Calculations on orthorhombic TiSiSe (No. 62) with r2SCAN+rVV10 yield a heat of formation of -0.8 eV/atom. Calculations on a crystal of GaSb with zinc doping of 10^20.6 per cm³, thermally annealed at 400 °C following 700 °C growth at anion share 1 under hydrogen at 10^−1 bar with HSE (33% exact exchange) defect energies in mass action yield a log10 p (cm^-3) of 20.42, a log₁₀ of the concentration of compensating charges in cm⁻³ of 20.14, a log10 of the solubility limit in cm⁻³ of 20.75 and a dopant supersaturation of -0.0577 eV.